Simulation summary

Within r2SCAN, Ta substituting for C in silicon carbodiimide nitride (Aea2, orthorhombic) is found to have a Bader charge of the Ta atom (defect charge +2) of 2.51 e, a Bader charge of the Ta atom (defect charge +1) of 2.42 e, a Bader charge of the Ta atom (defect charge 0) of 2.40 e, a Bader charge of the Ta atom (defect charge -1) of 2.41 e, a Bader charge of the Ta atom (defect charge -2) of 2.41 e and a Bader charge of the Ta atom (defect charge -3) of 2.37 e.